Simulation summary

r2SCAN+rVV10 run on body-centered cubic tungsten(111)/hexagonal tungsten diselenide (0001) interface finished: minimum interfacial distance = 2.57 Å, potential step due to the interface dipole = -0.0109 eV
r2SCAN+rVV10 run on P63/mmc Mg(10-11) on I41/amd ScPO4(110), fit 2 finished: minimum interfacial distance = 2.02 Å, potential step due to the interface dipole = -0.0418 eV
r2SCAN+rVV10 run on P63/mmc Hf(0001) on P-4m2 CdZnTe2(100) [zincblende (110)] finished: minimum interfacial distance = 2.69 Å, potential step due to the interface dipole = 0.409 eV
r2SCAN+rVV10 run on orthorhombic Y3Ge5(011)/cubic carbon(100) interface finished: minimum interfacial distance = 1.97 Å, potential step due to the interface dipole = -1.90 eV
r2SCAN+rVV10 run on hexagonal tungsten mononitride (0001)/orthorhombic perovskite gadolinium orthogallate (100) interface finished: minimum interfacial distance = 1.99 Å, potential step due to the interface dipole = 1.41 eV
r2SCAN+rVV10 run on monoclinic gallium oxide (100)/orthorhombic Sr2In2O5(100) interface finished: minimum interfacial distance = 1.88 Å
r2SCAN+rVV10 run on B2 NdZn(110)/cubic lanthanum oxide (110) interface finished: minimum interfacial distance = 2.27 Å, potential step due to the interface dipole = 2.40 eV
r2SCAN+rVV10 run on α-Ti3SiC2(0001)/cubic boron arsenide (110) interface finished: minimum interfacial distance = 2.21 Å, potential step due to the interface dipole = -0.0390 eV
r2SCAN+rVV10 run on face-centered cubic gold(111)/orthorhombic thorium disulfide (001) interface finished: minimum interfacial distance = 2.50 Å, potential step due to the interface dipole = 0.835 eV
r2SCAN+rVV10 run on rhombohedral RbHoS2(11-20)/cubic silicon(111) interface, lattice match 2 finished: minimum interfacial distance = 2.25 Å
r2SCAN+rVV10 run on orthorhombic scandium monosilicide (010)/cubic RbHgF3(110) interface finished: minimum interfacial distance = 1.93 Å, potential step due to the interface dipole = -2.43 eV
r2SCAN+rVV10 run on MAX-phase V2GaC(0001)/rhombohedral IGZO(11-20) interface finished: minimum interfacial distance = 1.92 Å, potential step due to the interface dipole = 0.949 eV
r2SCAN+rVV10 run on hexagonal niobium nitride (10-10)/tetragonal HgCdTe2(001) [zincblende (100)] interface finished: minimum interfacial distance = 3.09 Å, potential step due to the interface dipole = 0.358 eV
r2SCAN+rVV10 run on tetragonal tin(101)/orthorhombic phosphorus(010) interface finished: minimum interfacial distance = 3.09 Å, potential step due to the interface dipole = -0.417 eV
r2SCAN+rVV10 run on face-centered cubic platinum(100)/tetragonal Ca4As2O(001) interface finished: minimum interfacial distance = 2.52 Å, potential step due to the interface dipole = 3.21 eV
r2SCAN+rVV10 run on anti-ThCr2Si2-type La2BiO2(101)/cubic germanium telluride (111) interface finished: minimum interfacial distance = 3.20 Å, potential step due to the interface dipole = -2.27 eV
r2SCAN+rVV10 run on CsCl-type PrMg(110)/rhombohedral MgAl2Se4(0001) interface finished: minimum interfacial distance = 3.12 Å, potential step due to the interface dipole = 0.112 eV
r2SCAN+rVV10 run on cubic SiC2N4(100)/tetragonal yttrium pyrogermanate (001) interface finished: minimum interfacial distance = 1.61 Å
r2SCAN+rVV10 run on tetragonal FeNi(100)/cubic perovskite rubidium calcium fluoride (110) interface finished: minimum interfacial distance = 1.94 Å, potential step due to the interface dipole = 1.05 eV
r2SCAN+rVV10 run on rhombohedral PdCoO2(0001)/cubic cesium hexachloroplatinate (110) interface, lattice match 2 finished: minimum interfacial distance = 2.29 Å, potential step due to the interface dipole = -0.463 eV
r2SCAN+rVV10 run on hexagonal hafnium(0001)/monoclinic CaGa4O7(100) interface finished: minimum interfacial distance = 2.11 Å, potential step due to the interface dipole = 0.823 eV
r2SCAN+rVV10 run on hexagonal lanthanum(0001)/ReO3-type scandium fluoride (110) interface finished: minimum interfacial distance = 2.42 Å, potential step due to the interface dipole = -1.84 eV
r2SCAN+rVV10 run on rock-salt niobium nitride (100)/trirutile magnesium antimonate (100) interface finished: minimum interfacial distance = 1.75 Å, potential step due to the interface dipole = -2.85 eV
r2SCAN+rVV10 run on face-centered cubic lead(100)/orthorhombic perovskite sodium magnesium fluoride (101) interface finished: minimum interfacial distance = 2.90 Å, potential step due to the interface dipole = 0.272 eV